DFT results

formula & symmetry & system & method & work function φ [eV] & observed \\
\hline
cubic O1 Sc6 Sn2(110) & Fm-3m & Sc2Sn2O termination above 4 Sc & DFT (r2SCAN) & 3.42 & - \\
Sr6NbO8 & Fm-3m & (111) surface, ending in half a plane of Sr over O & DFT (r2SCAN) & 2.45 & - \\
covellite CuS(0001) & P63/mmc & Cu termination above S & DFT (r2SCAN) & 3.72 & - \\
tetragonal Ge2 Rh2 Sr1(101) & I4/mmm & a half layer of Sr termination above Rh & DFT (r2SCAN) & 2.74 & - \\
V3Mo3Sb2 & R32 & (11-20) surface, ending in 2 Sb over 2 V & DFT (r2SCAN) & 4.59 & - \\
monoclinic Ni1 Sc2 Si2(001) & C2/m & Sc termination above Si & DFT (r2SCAN) & 3.57 & - \\
FeBe5 & F-43m & (100) surface, ending in Be over 2 Be & DFT (r2SCAN) & 4.85 & - \\
triclinic Ge1 Te3 V1(101) & P-1 & Te termination above Ge & r2SCAN+rVV10 & 4.97 & - \\
cubic Al16 Rh7 Zr6(110) & Fm-3m & a half layer of Al termination above Zr2Rh3Al8 & DFT (r2SCAN) & 4.34 & - \\
rhombohedral Sb16 Te3(10-14) & R-3m & Sb termination above Sb, Sb, Te and Sb & r2SCAN+rVV10 & 4.36 & - \\
orthorhombic ordered Sr0.5Ca0.5Ge(001) & Pmc21 & Ca termination above Ge & DFT (r2SCAN) & 2.10 & - \\
trigonal Al6 O1 Zr10(10-10) & P-31m & 2 Al termination above 2 Zr & DFT (r2SCAN) & 4.40 & - \\
tetragonal Al1 Pt2 Sb1 Ti2(112) & I-42d & 2 Ti termination above Pt & DFT (r2SCAN) & 3.58 & - \\
La2Bi & I4/mmm & (101) surface, ending in half a plane of La over La and Bi & r2SCAN+rVV10 & 2.75 & - \\
orthorhombic B6 Sc1 Ta4(001) & Cmmm & Ta2B4 termination above ScTa2B2 & DFT (r2SCAN) & 4.51 & - \\
cubic Pd3 S4 Y1(110) & Pm-3n & a half layer of Pd termination above YS2 & DFT (r2SCAN) & 4.20 & - \\
Ca3Pd2P4 & C2/m & (001) surface, ending in P over Ca & DFT (r2SCAN) & 4.13 & - \\
Sr2MgPt4Sn3 & P-4m2 & (101) surface, ending in half a plane of Sr over MgPt & DFT (r2SCAN) & 2.93 & - \\
orthorhombic Al2 Ba1 In1 Mg1(011) & Imm2 & Ba termination above Al & DFT (r2SCAN) & 1.90 & - \\
monoclinic Hf2 Ni1 P1(100) & P21/m & P termination above Hf & DFT (r2SCAN) & 4.26 & - \\
rhombohedral La2 Ni3 Ru1(10-11) & R-3m & a half layer of Ni termination above La & DFT (r2SCAN) & 2.60 & - \\
hexagonal B1 Co3 Fe1 Y1(10-11) & P6/mmm & Fe termination above Co & DFT (r2SCAN) & 4.21 & - \\
hexagonal Ge2 Ir1 Mg4 Rh1(10-11) & P-6m2 & MgGe termination above Rh & DFT (r2SCAN) & 4.04 & - \\
hexagonal TaSi2(10-10) & - & 2 Si termination above Si & DFT (r2SCAN) & 4.47 & TaSi2 (P6222): work function = 4.71 eV (298 K) \\
triclinic ordered TiGe0.125Si0.875(01-1) & P-1 & TiSi termination above TiGe & DFT (r2SCAN) & 3.88 & - \\
cubic Al12 Re1(211) & Im-3 & Al termination above Al, Al and Al & DFT (r2SCAN) & 4.26 & - \\
CuPt2S4 & P2/m & (010) surface, ending in Cu2S2 over Pt & DFT (r2SCAN) & 5.86 & - \\
cubic Rh2 Y1(111) & Fd-3m & a half layer of Y termination above 3 Rh & DFT (r2SCAN) & 2.98 & - \\
tetragonal Ag2 Y1(101) & I4/mmm & Y termination above Ag & DFT (r2SCAN) & 3.05 & - \\
tetragonal Mo5 W4(110) & I4/mmm & WMo2 termination above W2Mo & DFT (r2SCAN) & 4.66 & - \\
Pd16S7 & I-43m & (110) surface, ending in Pd4S3 over Pd & DFT (r2SCAN) & 5.36 & - \\
tetragonal Cu2 Si2 U1(101) & I4/mmm & a half layer of U termination above Cu & DFT (r2SCAN) & 3.09 & - \\